Calculated properties

Compound; Case; Method; Remark; Core-level C 1s binding-energy shift (relative to C bonded to 2 C in gaseous hexyne) [eV]
amorphous SiO2 bearing 2.1 trimethylsiloxy (OSiMe3) groups and 2.1 OH per nm²; "C atom (in C6H10; bonded to 2 C, and to C of the surface) of reacted 3-hexyne (turned into C7H13 (with CH3 from the slab, on Si)), surface coverage 0.69 nm⁻²"; PBEsol ΔSCF on r2SCAN+rVV10 geometries; "not checked against measurements; one small patch, and a learned potential made the glass; the surface is metastable, as it has a lower form; other products may be lower"; -0.63